{"compound": "BaTiO3", "space_group": "Cmcm", "method": "r²SCANh", "theoretical E_gap [eV]": 4.75, "expt.": "BaTiO3 (perovskite): band gap = 3.2 eV (approximate, undoped)"}
{"compound": "ordered BaHf0.5Ti0.5O3", "space_group": "Fm-3m, #225", "method": "HSE06 hybrid DFT", "theoretical E_gap [eV]": 3.99, "expt.": "BaHf0.5Ti0.5O3 (alloy, amorphous): optical gap = 4.6 eV (film, direct allowed transition fit, spectroscopic ellipsometry)"}
{"compound": "Na4CO4", "space_group": "I-42m", "method": "HSE06 hybrid DFT", "theoretical E_gap [eV]": 4.06}
{"compound": "filled skutterudite Co4YbP12", "method": "r2SCAN meta-GGA", "theoretical E_gap [eV]": 0.00}
{"compound": "K2P3", "space_group": "Fmmm, #69", "method": "HSEsol", "theoretical E_gap [eV]": 1.22}
{"compound": "PtV2", "space_group": "P-62m, #189", "method": "GGA-PBE", "theoretical E_gap [eV]": 0.00}
{"compound": "AlLiK2P2", "space_group": "Ibam, #72", "method": "HSEsol", "theoretical E_gap [eV]": 2.62}
{"compound": "Nb2ZrB6", "space_group": "P6/mmm, #191", "method": "r2SCAN meta-GGA", "theoretical E_gap [eV]": 0.00}